At the r2SCAN meta-GGA level, Si: silicon with 2 Cu and 1 H added, and 1 Si removed, in charge state +1, structure 323e59 shows an E_rel (start = 0) of -0.54 eV.